{"compound": "PtLiAgSb", "space_group": "F-43m", "system": "on the lattice of PtPdAgSb", "method": "GGA-PBEsol", "calculated bandgap energy [eV]": 0.00}
{"compound": "SrAuZnGa2", "space_group": "I-4m2", "method": "GGA-PBEsol", "calculated bandgap energy [eV]": 0.00}
{"compound": "CaLaZnSbO6", "space_group": "Cm", "method": "HSE", "calculated bandgap energy [eV]": 4.31}
{"compound": "scheelite-type HfGeO4", "method": "HSEsol+SOC", "calculated bandgap energy [eV]": 6.10}
{"compound": "Pd3Cu5", "space_group": "Cmmm", "system": "+2.4% uniaxial strain along [001], other dimensions held", "method": "HSEsol", "calculated bandgap energy [eV]": 0.00}
{"compound": "AuCuS", "space_group": "Cmcm", "method": "WC", "remark": "doubtful: the gap is so narrow that the bands may be crossed or inverted", "calculated bandgap energy [eV]": 0.04}
{"compound": "trigonal TaWSe2Te2", "space_group": "P3m1", "method": "rev-vdW-DF2", "calculated bandgap energy [eV]": 0.00}
{"compound": "monoclinic C2Br4S2", "space_group": "P21/c", "method": "HSE06+D3(BJ)", "calculated bandgap energy [eV]": 3.67}
{"compound": "monoclinic SnSi7", "space_group": "Cm", "method": "GW (G0W0 from HSE06)", "calculated bandgap energy [eV]": 0.93}
{"compound": "cubic NiCu3", "space_group": "Pm-3m", "system": "keeping the NiPt3 lattice", "method": "MN15-L", "calculated bandgap energy [eV]": 0.00, "observed": "unstrained Cu0.75Ni0.25 (alloy, Fm-3m): band gap = 0 eV (metallic, no gap)"}
{"compound": "Se", "space_group": "P3121", "system": "+1.5% shear strain between [11-20] and [0001]", "method": "HSE06+D3(BJ)", "calculated bandgap energy [eV]": 1.11, "observed": "unstrained Se (P3121): band gap = 1.86 eV"}
{"compound": "Hf5TiS6", "space_group": "P-62m", "system": "+2% biaxial strain in the (0001) plane", "method": "HSE", "calculated bandgap energy [eV]": 0.00}
{"compound": "trigonal InAl2AsBi2", "space_group": "P3m1", "method": "HSE", "calculated bandgap energy [eV]": 0.00}
{"compound": "cubic Ba3MgO", "space_group": "Pm-3m", "system": "(001) in-plane biaxial strain of +2%, no out-of-plane cell relaxation", "method": "HSE", "calculated bandgap energy [eV]": 0.00}
{"compound": "In3BSbAs3", "space_group": "R3m", "method": "GAM", "calculated bandgap energy [eV]": 0.00}
{"compound": "tetragonal TaAsO5", "space_group": "P4/n", "method": "HSE12", "calculated bandgap energy [eV]": 5.86}
{"compound": "rhombohedral Sr2PtAl", "space_group": "R3m", "method": "HISS+SOC", "calculated bandgap energy [eV]": 0.00}
{"compound": "cubic ZrRuCoAl", "space_group": "F-43m", "method": "HSE", "calculated bandgap energy [eV]": 0.59}
{"compound": "trigonal NiAl5", "space_group": "P-3m1", "method": "HSE", "calculated bandgap energy [eV]": 0.00}
{"compound": "Mg2CoSn", "space_group": "P63/mmc", "system": "+1% uniaxial strain along [11-20]", "method": "r²SCAN", "calculated bandgap energy [eV]": 0.00}
{"compound": "tetragonal In2Al2SbAs3", "space_group": "P-4m2", "method": "HSE", "calculated bandgap energy [eV]": 1.03}
{"compound": "trigonal V2ZrS5Te", "space_group": "P3m1", "system": "keeping the V2MoS5Te lattice", "method": "SOGGA", "calculated bandgap energy [eV]": 0.00}
{"compound": "tetragonal Li2ClBr", "space_group": "P-4m2", "method": "HSE", "calculated bandgap energy [eV]": 6.42}
{"compound": "tetragonal MgY2SnN4", "space_group": "I-42m", "method": "GGA-PBEsol", "calculated bandgap energy [eV]": 0.93}